According to vdW-DF2, Se in C2/m (P = 4 GPa) has a density of states within about 0.2 eV of the Fermi level of 0.319 states/eV per atom.
According to HSE, Nb₄B₂SnTe in P6̄m2 has a density of states within about 0.2 eV of the Fermi level of 0.319 states/eV per atom.
According to OFR2, LiAu₅Al in P4/mmm has a density of states within about 0.2 eV of the Fermi level of 0.297 states/eV per atom.
At the PBEsol+SOC level, NbPd₂Cu in P4/mmm shows a density of states within about 0.2 eV of the Fermi level of 1.872 states/eV per atom.
At the HISS level, WFe₃ in Pm3̄m shows a density of states within about 0.2 eV of the Fermi level of 0.372 states/eV per atom, a spin polarisation near the Fermi level of -26.12 % and a largest spin moment on one atom of 3.601 μB.
According to optB86b-vdW, CdCuAg₄ in C2/m has a density of states within about 0.2 eV of the Fermi level of 0.274 states/eV per atom.
According to HSE, Y₂PtAg in Fm3̄m has a density of states within about 0.2 eV of the Fermi level of 0.472 states/eV per atom and a mean Fermi velocity of 7.699 10⁵ m/s.
According to TPSS, Y₃PdGa₂ in P4/mmm has a density of states within about 0.2 eV of the Fermi level of 0.492 states/eV per atom.
At the GGA-PBEsol level, Hg2Sn2As3Sb in C2 shows a density of states within about 0.2 eV of the Fermi level of 0.057 states/eV per atom.
At the AM05 level, Ta₂Pt₃ in I4/mmm shows a density of states within about 0.2 eV of the Fermi level of 0.553 states/eV per atom.
At the LDA level, ZrTaRu₂ in P4/mmm shows a density of states within about 0.2 eV of the Fermi level of 0.839 states/eV per atom.
At the AM05 level, Re₃Si₄ in I4/mmm shows a density of states within about 0.2 eV of the Fermi level of 0.397 states/eV per atom.